{"compound": "barium silicide (BaSi2)", "space_group": "P4_332", "system": "cesium-for-barium substitution (Cs_{Ba}), 1 in 16", "method": "rev-vdW-DF2", "remark": "doubtful: it includes the strain energy of another functional's geometry", "substitution energy E_sub [eV]": 1.88}
{"compound": "VW2CN2", "space_group": "P-6m2", "method": "hybrid DFT (HSE06)", "remark": "doubtful: it includes the strain energy of another functional's geometry", "enthalpy of formation [eV/atom]": -0.60}